Computed values

α-cristobalite SiO2(101) with a single-silanol density of 4.9 nm⁻², band of the Si-O stretch of OH bonded to Ga and Si (one mode per cell) at the reacting site after the step O-SiMe3* + GaMe3 → O-GaMe2* + SiMe4 (earlier: SiMe3(NMe2) binds at O-H and loses NMe2 as HNMe2), 1.6 nm² surface cell / rev-vdW-DF2 (remark: not checked against measurements; the product may have lower forms) / absolute IR intensity A per cell (E-field perpendicular to the surface): 45 km/mol
HfO2 (Pca21, no. 29), C-Sc pair (CO–ScHf), C1-symmetric defect at the 3-fold O site, q = +2 / HSE06 at r2SCAN's lattice / mean separation of the defect's carbon atom from 2 neighbouring oxygen atoms: 1.392 angstrom